| Crystal | Symmetry | System | Functional | Remark | Highest Γ-point phonon frequency [cm-1] |
|---|---|---|---|---|---|
| tetragonal MgTe (magnesium telluride) | P42/mnm | - | DFT-PBEsol | without LO-TO splitting | 274 |
| monoclinic ordered Ga0.5Al0.5P | P2/m | - | DFT-r2SCAN | without LO-TO splitting | 471 |
| orthorhombic GaGeY2 | Amm2 | - | PET-MAD-S 1.6 (machine-learned potential) | without LO-TO splitting | 191 |
| orthorhombic Au2Se3Si | Cmc21 | lattice fixed to that of Au2SiS3 | r2SCAN+D3(BJ) | without LO-TO splitting | 459 |
| tetragonal AuCaGeZn2 | I4mm | - | DFT-HSE06 | without LO-TO splitting | 217 |
| CsScS2 | P63/mmc | - | r2SCAN+D3(BJ)-ATM | without LO-TO splitting | 368 |
| trigonal ordered ZnSe0.5Te0.5 | P3m1 | - | PET-MAD-S 1.6 (machine-learned potential) | without LO-TO splitting | 234 |
| monoclinic ordered Sc0.5Ga0.5N | P2/m | (100) plane strained biaxially by +1.2% | DFT-r2SCAN | without LO-TO splitting | 708 |
| Sn3GeSi6 | R3m | - | PET-OMat-S (machine-learned potential) | without LO-TO splitting | 452 |
| Hg3ZnTe4 | Pm | -3.6% uniaxial strain along [100] | DFT-PBEsol | without LO-TO splitting | 180 |
| Ti2N2O | Cmc21 | - | GAM | without LO-TO splitting | 831 |
| Hg3BiClI2 | Pm | - | PBEsol+SOC | without LO-TO splitting | 198 |
| rhombohedral ordered ZnS0.2Se0.8 | R3m | - | DFT-HSE06 | without LO-TO splitting | 316 |
| delta′-niobium nitride | P63/mmc | uniaxial strain ∥ [1-100]: -0.75% | HISS | without LO-TO splitting | 726 |
| Fe2CoPd2Ni | P4mm | - | EAM (force field) | without LO-TO splitting | 285 |
| cubic AlVO4 (aluminum vanadate) | F-43m | - | DFT-PBEsol | without LO-TO splitting | 1016 |
| AgCu2AsTe4 | I-42m | -1.6% biaxial strain in the (001) plane | DFT-PBEsol | without LO-TO splitting | 196 |
| orthorhombic ordered CuSn0.5Si0.5O3 | Pmm2 | shear strain of +0.75% between the [100] and [010] directions | DFT-PBEsol | not the ground state; doubtful: it relaxed to a cell whose proportions differ from the given one's by over 8%; without LO-TO splitting | 891 |
| tetragonal Au4Nb | I4/m | uniaxially strained by -2.4% along [001], zero transverse strain | PET-OMat-S (machine-learned potential) | without LO-TO splitting | 162 |
| ZrCu2Ga | Fm-3m | - | DFT (LDA) | without LO-TO splitting | 219 |
| Rb4HCl2Br | P2/m | -1% uniaxial strain along [100] | DFT-r2SCAN | without LO-TO splitting | 446 |
| YZnPS | R-3m | - | PET-OMAD-S+D3(BJ) (machine-learned potential) | without LO-TO splitting | 315 |
| rhombohedral HgSSb4Sc4 | R3m | - | DFT-r2SCAN | without LO-TO splitting | 381 |
| rhombohedral ordered Ge3.5Si1.5C2 | R3m | - | DFT-r2SCAN | without LO-TO splitting | 874 |